Simulation summary

According to r²SCAN, the (11-20) surface of Ti3Se4 (P63/m) (ending in half a plane of Se over Ti) has a surface energy of 0.6 J/m2.
According to r²SCAN with HSE06 band edges, a C interstitial (Cᵢ) in tetragonal B₂CS (#122) (remark: further charges may be stable) has an emission width at 300 K (electron capture at charge +1) of 0.44 eV.
At the r²SCAN with HSE06 band edges level, a Hf interstitial (Hfᵢ) in β-hafnium molybdate shows a transition level above valence band (+1/0) of 3.48 eV, a transition level below conduction band (+1/0) of 0.90 eV, a transition level above valence band (0/-1) of 3.90 eV, a transition level below conduction band (0/-1) of 0.48 eV, a transition level above valence band (-1/-2) of 4.13 eV and a transition level below conduction band (-1/-2) of 0.25 eV.
At the r²SCAN+rVV10 level, monoclinic CdZnSe₂ (#8) shows a formation energy of -0.8 eV/atom.
At the r²SCAN with HSE06 band edges level, S on Se's site in Zn2SeS (P3m1) (in the growth that favours it most) shows a formation energy with Fermi level at valence band top (charge 0) of -0.05 eV.
At the DD-RSH-CAM level, an As-on-Ge substitution (As_{Ge}) in beta-germanium(IV) selenide (#14) (on the 4e position, fractional coordinates 0.16, 0.5, 0.3) shows an emission width at 300 K (electron capture at charge +1) of 0.46 eV.
At the r²SCAN+rVV10 level, trigonal P₂TeO₆F₂ (#147) shows a layer electron affinity of 3.06 eV, a layer thickness between outermost nuclei of 6.44 Å, a layer strain when freed of -0.3 %, a layer spacing in the crystal of 6.82 Å and a shortest contact between layers of 2.98 Å.
According to r²SCAN, a F-on-C substitution paired with a Si antisite on the C site (F_{C}–Si_{C}) in 4H-carborundum (#186) has a lowest energy found relative to the nearest pair (charge +3, 4.35 Å apart) of 0.35 eV and a lowest energy found relative to the nearest pair (charge +3, 4.36 Å apart) of 0.26 eV.
According to r²SCAN+rVV10, the (100) surface plane of orthorhombic Ba₂InAlSe₅ (#36) (top layer Ba₂InAlSe₅, then Ba₂InAlSe₅, from the bulk band edges) has an ionization potential of 5.0 eV.
At the r²SCAN level, the (100) surface plane of cubic Sr₆ZrO₈ (#225) (top layer Sr₂ZrO₄, then O, from the bulk band edges) shows an ionization potential of 4.6 eV.
According to r²SCAN+rVV10, the (112̄0) surface plane of rhombohedral C₈H₂Mn₂O₆ (#148) (top layer Mn, then O, from the bulk band edges) has an ionization potential of 4.9 eV.
According to r²SCAN with HSE06 band edges, interstitial H in Ba3SrO4 (Cmmm) (in the growth that favours it most) has a formation energy with Fermi level at valence band top (charge +1) of -1.21 eV and a formation energy with Fermi level at valence band top (charge -1) of 4.15 eV.
According to r²SCAN+rVV10 with HSE06 band edges, F on Se's site in Cd4Se3S (Pmn21) (site 4b at 0.25 0.33 0.12, in the growth that favours it most) (remark: further charges may be stable) has a formation energy with Fermi level at valence band top (charge +1) of -0.21 eV and a formation energy with Fermi level at valence band top (charge -1) of 3.17 eV.
According to r²SCAN, the (001) surface plane of tetragonal SrIrPtSn₂ (#129) (top layer half a plane of Sr, then Sn) has a work function of 2.5 eV.
At the r²SCAN level, the (0001) surface plane of rhombohedral Ba₆Ga₅O (#167) (top layer half a plane of O, then Ga) shows a work function of 2.7 eV.
According to r²SCAN+rVV10, a random solid solution of SnₓPt₁₋ₓSe₂ (x = 0.952) (#164) has a mixing energy of -4.1 meV/atom, an interaction parameter of -0.274 eV per shared site, a net spin moment of 0.00 μB/atom, a density of 5.94 g/cm³ and a volume above Vegard's law of 0.3 %.